Calculated properties

GaAs (F-43m) with Zr on 6.25% of the Ga sites (1.4×10²¹ cm⁻³), periodic array of neutral dopants, at the undoped r2SCAN lattice, no spin-orbit coupling by HSE06 on r2SCAN geometries (remark: not checked against measurements) -> mean energy of the third-lowest minority-spin Zr d level in the conduction band (above the valence band edge) 4.42 eV, bottom of the third-lowest minority-spin Zr d level in the conduction band (above the valence band edge) 4.42 eV, top of the third-lowest minority-spin Zr d level in the conduction band (above the valence band edge) 4.43 eV, filling of the third-lowest minority-spin Zr d level in the conduction band 0.0 %, share on Zr of the third-lowest minority-spin Zr d level in the conduction band 42 %